Simulation summary

[r2SCAN+rVV10] HgZn₆BeTe₈(102) slab (P4̄2m): surface energy = 0.43 J/m²